Computed values

Crystal, Symmetry, Case, Method, Result
SnSi2Ge3, P3m1, -, PET-OMat-S (machine-learned potential), formation energy from the elements 0.09 eV per atom
tetragonal SnO, -, biaxially strained by -2.4% in the (001) plane, LAK, DOS within ~0.2 eV of EF 0.049 states/eV per atom
Cu6ZnBi, Pmm2, biaxially strained by -2% in the (010) plane, SevenNet-l3i5 (machine-learned potential), average volume per atom 14.4 Å³/atom
ordered Si0.25Ge1.75Mo, Pm, -, PET-OMAD-S (machine-learned potential), average volume per atom 15.3 Å³/atom